formula & space group & case & method & result \\
\hline
ReMoAu10 & Imm2 & - & DFT-PBEsol & formation enthalpy 0.28 eV/atom \\
orthorhombic intermetallic Hf6ReW2Pt3 & Cmmm & - & DFT-PBEsol & formation enthalpy -0.60 eV/atom \\
trigonal intermetallic AuCuIn2Sn4 & P3m1 & neutral In on the Sn site (InSn) (next to 3 Cu), periodic cell with 32 atoms & DFT (LDA) & near-Fermi-level density of states (DOS, window half-width ≈ 0.4 eV) 0.451 states/eV per atom \\
cubic K2NaIrH6 (potassium sodium iridium hydride) & Fm-3m & (1 1 0)-oriented surface, film thickness 11.3 Å & r²SCAN+SOC & computed band-gap energy 2.13 eV \\